Computed values

When a sheet of TiZrTaSe6 is calculated with optPBE-vdW, the WF is 5.26 eV.
We ran HISS on the (010) surface of orthorhombic MnFe2Ga [Immm] (4.0 Å slab) and found that its density of states within about 0.2 eV of the Fermi energy is 0.305 states/eV per atom, its electron spin polarization in an energy window around EF is 23.77 % and its largest on-site spin moment is 4.231 μB.
We ran r2SCAN on the (100) surface of tetragonal LiRaAgAs2 [I-4m2] (9.2 Å slab) and found that its density of states within about 0.2 eV of the Fermi energy is 0.055 states/eV per atom.
We ran HISS on monoclinic ZrGe3O8 [P2] and found that its electron effective mass is 0.42 m_e.
When the point defect V_Ga^0 (site 1 of 3) in monoclinic In4Ga3Sb7 [Cm] (calculated in a cell of 42 atoms) is calculated with r2SCAN, the total spin moment ms of the cell is 1.018 μB and the largest on-site spin moment is 0.167 μB.
When the point defect V_Ta^0 (11-fold site) in triclinic Ta5Ni4P4 [P-1] (26-atom cell, chemical potentials of the pure elements) is calculated with SevenNet-0 (machine-learned potential), the formation energy E_f is 1.24 eV.
We ran r²SCAN+rVV10 on monoclinic Mo4S2Te3Se3 [Pm] and found that its ρ is 6.799 g cm⁻³, its average nearest-neighbor distance is 2.518 Å, its cell parameter a is 5.812 Å, its cell parameter along the b axis is 3.357 Å, its cell length c is 13.37 Å and its angle β between the conventional lattice vectors a and c is 90.62 deg.
We ran PET-OMat-S (machine-learned potential) on the (10-11) surface of rhombohedral hexalithium uranate (Li6UO6) [R-3m] (10.3 Å slab) and found that its specific surface energy is 0.45 J/m^2.
We ran r2SCAN on rhombohedral Sr6AgPt [R-3] and found that its volume is 45.3 A^3/atom.
When trigonal Hf6Ga2N [P-3m1] is calculated with PET-OMAD-S (machine-learned potential), the bulk elastic modulus is 122 GPa.
When the (110) surface of tetragonal magnesium acetylide (MgC2) [P4_2/mnm] (8.3 Å slab) is calculated with MGGAC, the electron affinity is 3.42 eV.
We ran r²SCAN+D3(BJ) on cubic NH4At [P-43m] and found that its ΔHf is -0.50 eV per atom.
We ran HSE03 on the (11-20) surface of NiGeO3 [R-3] (9.9 Å film) and found that its computed energy band gap is 3.36 eV.
We ran LDA on the (111) surface of L12 TiIr3 (4.4 Å slab) (remark: doubtful) and found that its density of states within about 0.2 eV of the Fermi energy is 0.794 states/eV per atom.
When the point defect V_Se^0 in trigonal TaSnS3Se [P3m1] (calculated in a cell of 24 atoms) is calculated with revTPSS, the density of states within about 0.4 eV of the Fermi energy is 0.246 states/eV per atom.
We ran r2SCAN on Bi substituting for Ge in a sheet of TaGeTe4 (1 in 6) (remark: doubtful: the cells may differ in a second way, such as a distortion that only some of them made, so their differences needn't come from the stated change) and found that its WF is 4.68 eV.
When rhombohedral Mo2Ru5 [R-3m] is calculated with r2SCAN, the volume is 14.2 A^3/atom.
We ran AM05 on a neutral H interstitial in K3BiAs6Se12 [P-3] (44-atom cell) and found that its total spin moment ms of the cell is 1 μB and its largest on-site spin moment is 0.167 μB.
When the (010) surface of monoclinic NbRh [P2_1/m] (6.8 Å slab) is calculated with HSE06, the density of states within about 0.2 eV of the Fermi energy is 0.940 states/eV per atom.
When rhombohedral Ag4Au5Cu6 [R3] is calculated with r2SCAN, the density of states within about 0.4 eV of the Fermi energy is 0.290 states/eV per atom.
We ran r²SCAN+SOC on a neutral Au vacancy (site 3 of 3) in Ca2MgAu4Ga3 [P-4m2] (30-atom cell) and found that its density of states within about 0.4 eV of the Fermi energy is 0.425 states/eV per atom.
When orthorhombic LaNi2In [Pmma] is calculated with MACE-MPA-0 (machine-learned potential), the volume is 19.6 A^3/atom.
We ran r²SCAN+SOC on the (100) surface of TiTa2Ge2 [P4/mbm] (13.4 Å film) and found that its WF is 4.32 eV.
We ran HSE06+D3 on hexagonal InGaSeTe [P6_3mc] and found that its cell parameter a is 4.052 Å, its cell length c is 17.28 Å, its ρ is 5.285 g cm⁻³, its average nearest-neighbor distance is 2.638 Å and its mean interlayer distance is 8.642 Å.